{"formula": "C14 NbCo₂", "sg": "P6₃/mmc, no. 194", "case": "Nb 3d core level, reference: niobium, in space group 229", "xc": "r²SCAN", "Fermi-level-referenced binding energy (BE) [eV]": 202.80, "core-level shift [eV]": 0.50, "initial-state contribution to the binding energy shift [eV]": 0.57, "screening contribution to ΔEB [eV]": -0.07}
{"formula": "Zr₂Te", "sg": "Pnma, no. 62", "case": "Te 3d core level, reference: NiTe2, in space group 164", "xc": "r²SCAN", "Fermi-level-referenced binding energy (BE) [eV]": 573.73, "core-level shift [eV]": 1.11, "initial-state contribution to the binding energy shift [eV]": 0.48, "screening contribution to ΔEB [eV]": 0.63}